Ga3Se2S (space group P3m1), +1.5% biaxial strain in the (0001) plane, other dimensions held by r²SCAN+D3(BJ) → calculated smallest valence-to-conduction band gap at the same k-point 1.136 eV